DFT results

crystal, space group, functional, result
AuSiNS, "Pbca, No. 61", r²SCAN+rVV10, volume per atom 16.1 A^3/atom
MnFe2Ge2 (manganese iron germanide), "Pmma, No. 51", r²SCAN, mass per unit volume 7.36 g/cm^3; energy relative to competing phases 65 meV atom⁻¹; cohesive energy E_c 4.11 eV/atom; density of states at the Fermi energy 0.45 per eV per atom
Ta2MoN5, Pma2, r²SCAN, mass per unit volume 8.71 g/cm^3; energy relative to competing phases 94 meV atom⁻¹; cohesive energy E_c 6.61 eV/atom
intermetallic MgHfZn2, "I4/mmm, No. 139", r²SCAN, volume per atom 17.3 A^3/atom